Computed values

Task: estimate the PBE result for Zn4InGaO7 (P63/mmc, no. 194).
Answer: effective mass of electrons 0.16 m_0

Q: What does MACE-MPA-0 (machine-learned potential) give for Zr2HfSiO8 (Cmm2)?
A: The K_0 is 205 GPa.